DFT results

Compound	Space group	Case	Functional	Remark	Work function [eV]
tetragonal Al$_{3}$CoRu$_{2}$(100) surface	P4/nmm	slab thickness = 6.2 Å	r2SCAN	doubtful	4.82
monoclinic Hf$_{2}$Se$_{4}$Te$_{2}$Ti	C2/m	atomically thin sheet, N = 2 layers	HSE06+D3(BJ)	-	5.03
trigonal Ba$_{3}$In$_{4}$Sr$_{2}$(10$\bar{1}$1) surface	P$\bar{3}$m1	slab thickness = 4.6 Å	WC	-	1.46
S$_{6}$TaZr$_{2}$	-	point defect $\mathrm{Ta_{Zr}}^{0}$ in a sheet, 27 atoms per supercell	PBEsol	doubtful: this method may have relaxed the cell to another structure than the given one	5.27
orthorhombic Al$_{2}$AuMg$_{8}$(001) surface	Immm	slab thickness = 7.1 Å	rev-vdW-DF2	-	4.30
V2CAs2	R-3m	sheet, 2 layers	mBEEF	-	5.31
tetragonal Ge$_{2}$Pd$_{2}$Sr(100) surface	I4/mmm	slab thickness = 6.6 Å	PBEsol	-	3.69
Zr3IrGa5	P-62m	(10-10) surface, 5.7 Å film	BEEF-vdW	-	3.87
AgNbZr$_{2}$	-	(110)-oriented film, roughly 7 Å in thickness, outermost Ag sites occupied by Au	rMS-RPBEl	-	3.97
monoclinic AuBaO$_{2}$(110) surface	C2/m	slab thickness = 20.6 Å	r2SCAN+D3(BJ)-ATM	-	5.35
TiW2Mn	F-43m	(110) surface, 8.6 Å film	PBEsol	-	4.78
Zr2N	I41/amd	(001) surface, 4.8 Å film	HSE06	-	2.86